HSE06 gives Al,Y-codoped polar orthorhombic (Pca2_1) ZrO₂ with Al on 6.25% and Y on 6.25% of the cation sites and compensating vacancies on 3.12% of the O sites (cell and ions relaxed to zero stress, single Zr₂₈Al₂Y₂O₆₂ SQS cell, single-domain state, 1 along the long axis, 3 along P measured from the fluorite phase) (remark: not checked against measurements; a more distorted form of the stress-free polar phase is lower) a C44 of 74 GPa, a C55 of 45 GPa and a C66 of 92 GPa.

r2SCAN gives diffusion of the Ni self-interstitial along the Σ5 (310)[001] symmetric tilt grain boundary in fluorite NiSi2 (remark: not checked against measurements; the defect's lowest form includes an antisite, and might come apart) a migration energy along [13̄0] of 1.58 eV.

r2SCAN+rVV10 gives the etch step (*O)SiF3 + SF4(g) → *OSF3 + SiF4(g) (SF4 breaking the last Si-O back bond; once the site has reacted with 2 HF) on amorphous SiO₂ with a surface OH density of 4.1 nm⁻² (reaction site: Si, initial bonds to F: 1.56, 1.57 and 1.57 Å, to O: 1.60 Å, bond broken: 1.60 Å, cell area: 1.45 nm²) (remark: one patch of a glass that a learned potential made; one site of one small amorphous model; the surface is metastable, as it has a lower form) a ΔZPE‡ (relative to the adsorbed state) of 0.00 eV, a ΔE_ZPE of the transition state vs. separated reactants of 0.01 eV, a ZPE(adsorbed reactant state) − ZPE(separated reactants) of 0.01 eV and a zero-point vibrational energy (ZPVE) correction to the reaction energy, with reactants and products at infinite separation of -0.01 eV.

RPBE//rev-vdW-DF2 gives the reaction MoO(Cp)* → MoO* + (Cp)* on Mo(110) an activation energy from the adsorbed reactant of 0.95 eV.

optB88-vdW//r2SCAN+rVV10 gives the reaction Ru(EtCp)2 → C14H17Ru* + H* (by C-H scission; Ru(EtCp)2 = bis(ethylcyclopentadienyl)ruthenium) at a full inhibitor layer of N,N-dimethylaniline (bound by PhNMe2 → C8H10N* + ½ H2; 1.9 per nm²) on bare Ru(0001) slab (1.57 nm² of surface per supercell) (remark: not checked against measurements) a transition-state energy referenced to the reactants at infinite separation of 0.84 eV, an activation energy from the adsorbed state of 1.82 eV, a ΔETS, inhibited minus uninhibited surface, each at its best site of 2.51 eV and a reaction energy before product desorption, relative to the separated reactants of 0.54 eV.

r2SCAN predicts that a gallium interstitial (Gaᵢ) in wurtzite GaN (P6₃mc, #186) (charge +1, atom: Ga with 3 N at 1.90 to 2.10 Å and 6 Ga at 2.25 to 2.71 Å, part of the defect) has a Ga Bader charge q (ground state) of 0.78 e and a change in Ga Bader charge relative to the perfect crystal of -0.83 e.

HSE06 gives In-doped wurtzite Ga₀.₇₅Sc₀.₂₅N with In on 2.08% of cation sites (fully relaxed, single Ga₃₅Sc₁₂InN₄₈ SQS) (remark: not checked against measurements) a κ⊥ (static, perpendicular to c, fixed strain) of 10.09 and an ε∥(0) for E ∥ c at fixed strain of 12.15.

LAK ΔSCF on r2SCAN geometries predicts that the O atom (of those within 4 Å) whose 1s level changes most at an O vacancy holding one H (charge +1) in amorphous GaZnO_x (Ga/Zn = 1/2) (remark: not checked against measurements; a learned potential made the glass; some sites include a lasting rearrangement of the glass) has a 1σ of the O 1s CLS (N = 5 sites) of 0.29 eV.

PBE0-D3(BJ)//ωB97X-D3(BJ) gives the gas-phase dissociative ionization e⁻ + RhCp(OH2) → Rh(OH2) + Cp⁺ + 2 e⁻ (remark: not checked against measurements; a ground state's spin is unsure) a thermochemical reaction threshold ΔE(0 K) of 11.65 eV.

transition-state theory on rev-vdW-DF2//r2SCAN+rVV10 (no better than guessing on published processes) predicts that the initial uptake of MoCl5 after the inhibitor trichloro(propyl)silane (100 Pa; a layer with a one-molecule gap in each cell wherever it stays) on bare W(110) vs. amorphous Si₃N₄ (4.3 nm⁻² NH₂, 4.3 nm⁻² NH) (partial pressure of the precursor: 10 Pa) (remark: this method missed its lab check on sticking probabilities; first steps on ideal surfaces, not a film's selectivity; one patch of a glass that a learned potential made; the slab has a lower form; this approach missed its lab check on selectivity; uptake on Si3N4 is rough; uptake on W(110) is rough) has a log10 of the W(110)/Si₃N₄ uptake rate ratio at 250 °C of 12.4.

optB88-vdW//rev-vdW-DF2 gives the elementary step Ta(CH₂)(CH₃)₂Cl₂* + * → Ta(CH₃)₂Cl₂* + CH₂* on Si-terminated TaSi₂(101̄2) (remark: this method puts whole depositions too far uphill; the surface itself rearranges) a reaction energy relative to isolated adsorbed species, without coadsorbate interactions of -0.24 eV.

r2SCAN gives Al on Zr's site in a stack of monoclinic ZrO₂(010) between TiN(001) electrodes (2.4 Å from the outermost electrode layer at interface 1, site with 1 N + 6 O nearest neighbours, areal density 9.2×10¹³ cm⁻²) (remark: one site in one model; not checked against measurements) an E_f at the electrode Fermi level, relative to fcc Al and hcp Zr of 2.17 eV.

r2SCAN on HSE06 geometries predicts that a gallium-site vacancy (V_Ga) in ZB GaAs (charge 0, spin 3/2, about C3v symmetry, nucleus: As with 4 Ga at 2.45 to 2.47 Å, 4.02 Å from the atom with the most spin, mean of 3 alike) has a spin density integrated over the atom's Voronoi cell of 0.043 electrons.

r2SCAN predicts that a titanium substitutional on silicon adjacent to a nitrogen interstitial defect (Ti_Si–Nᵢ) in 4H-SiC (4H polytype, charge -1, Cs symmetry, local vibrational mode: the 3rd highest of 4, mostly of atoms other than the defect's N) has a fractional contribution to the mode kinetic energy from a C neighbour 1.38 Å away from the N of the defect of 0.76, a fraction of the mode's kinetic energy on a nearby Si atom (larger contribution of 2 such atoms) of 0.10 and a normalised kinetic energy distribution (KED) weight of the Si atom contributing less to the mode out of 2 nearby of 0.09.

LAK on r2SCAN geometries predicts that an O atom (bonded to 4 In; 2.51 Å from the defect) at interstitial H (charge +1; as a hydroxyl; nearest metals In at 2.6 Å, In at 2.7 Å, In at 2.8 Å, In at 2.9 Å and In at 3.0 Å) in amorphous InGaO_x (In/Ga = 3/1) (remark: such values missed their lab check; a learned potential made the glass; includes a lasting rearrangement of the glass) has an oxygen-17 quadrupolar coupling C_Q of 2.33 MHz.

LC-ωPBE-D3(BJ)/SMD//B3LYP-D4 predicts that Si(SiH₃)₂(OH)-H + F⁻ (aqueous Si-H cleavage, Si cluster model) (explicit solvation by 3 further H2O, 1 mol dm⁻³ etchant, by an associative mechanism) (remark: this method missed its lab check) has a Gibbs energy of activation at 25 °C taken as the largest increase from the reactants or any preceding minimum of 91.6 kJ/mol and a lg(k/s⁻¹) per bond from Eyring theory at 25 °C and c(etchant) = 1 mol/L of -3.2.

PBEsol ΔSCF on r2SCAN+rVV10 geometries gives an N atom (in C6H16HfN2; bonded to 2 C and Hf) of the adsorbed product of the step O-H* + O-Hf(NEtMe)3* → (O)2Hf(NEtMe)2* + HNEtMe (earlier: Hf(NEtMe)4 binds at O-H and loses NEtMe as HNEtMe) on hydroxylated (001) face of monoclinic-phase HfO₂ bearing 7.6 bridging OH groups per square nanometer (at a coverage of 0.95/nm²) (remark: not checked against measurements; the product may have lower forms) a N 1s core-level shift relative to N bonded to 2 C and one Hf in gas-phase Hf(NEtMe)4 of -0.14 eV.

rev-vdW-DF2 predicts that SiH2Cl2 adsorbed on Co/Si-terminated CoSi(100) precovered with 20.5 Co per nm² (1.17 nm² cell) (remark: it may split as it lands) has a shortest Cl-Co distance (adsorbate Cl, surface Co) of 2.44 Å, an adsorbate Cl–Si bond length of 2.08 Å and an adsorbate Si–H bond length of 1.48 Å.

r2SCAN+rVV10 predicts that initially bare C-type (bixbyite) In₂O₃(111) after HCl adsorption to a surface coverage of 6.8 per square nanometer (periodic surface cell, 1.78 nm² in area) (remark: a rebuilt layer, which a real surface needn't reach) has a ⟨q_Bader⟩, added H, CN_O = 1 of 0.61 e and a mean H-O bond length for added H bonded to 1 O of 0.980 Å.

r2SCAN with HSE06 band edges predicts that a lanthanum substitutional on germanium (La_Ge) in ordered Ge₀.₂₅Si₀.₇₅ (P4̄m2, #115) (chemically ordered alloy) (remark: a charge may not be stable; this method missed its lab check on levels) has a zero-phonon line for hole capture in charge state -1 of 0.49 eV.

ωB97X-D3(BJ) gives gaseous Ga(NH2)2⁺ (singlet, cation of: diamidogallium) a net Hirshfeld charge on the Ga atom of 0.93 e and a Hirshfeld charge on each NH2 ligand of 0.03 e.

HSE06 predicts that substitutional copper (Cu_C) in C (Fd3̄m, #227) (charge 0, spin 3/2, about Td symmetry, nucleus: C with 4 C at 1.53 to 1.55 Å, 3.92 Å from the atom with the most spin, mean of 12 alike) has a ¹³C isotropic hyperfine parameter a_iso of 9.03 MHz, an anisotropic ¹³C HFC A_aniso (A∥ = A_iso + 2A_aniso) of 1.51 MHz, a spin density integrated over the atom's Voronoi cell of 0.032 electrons, an atomic s spin population ρs (PAW sphere) of 0.004 electrons and a site-projected net spin of p character (PAW sphere) of 0.020 electrons.

B2GP-PLYP-D3(BJ)//ωB97X-D3(BJ) gives the gas-phase dissociation SnMe(OH)3 → SnMe(OH)2 + OH (remark: not checked against measurements) a D_0 of 3.90 eV.

TASK on r2SCAN geometries gives 4H-SiC:Ga (P63mc, [Ga] = 3.0×10²¹ cm⁻³, 6.25% of C sites) (ordered array of neutral impurities on hexagonal (h) sites, 4 nearest-neighbor Si, pure host's r2SCAN lattice, local symmetry 3m, spin-orbit coupling neglected) (remark: not checked against measurements; another form is close in energy, and other methods may prefer it) a mag. moment/dopant of 0.49 Bohr magnetons, a Ga magnetic moment of 0.15 Bohr magnetons and a spin magnetic moment on the atoms coordinating Ga of 0.10 Bohr magnetons.